- an O vacancy with 2 N in place of 2 O beside it near the interface of orthorhombic HfO2(100) on amorphous SiO2, 0.3 Å into the orthorhombic HfO2 from interface 1: TASK (remark: one site in one model; shallow levels aren't counted; the defect moves or rebonds away from this site; includes a wider rearrangement of the stack; a more oxidized form may be more stable) preferred charge state with EF at the top of the valence band of orthorhombic HfO2 4 e, favored charge state at EF = EC of orthorhombic HfO2 -2 e